Compound  Space group  Functional  δ_IS(¹¹⁹Sn) [mm/s]
Sn(BF4)2  C2  r2SCAN, calibrated  4.68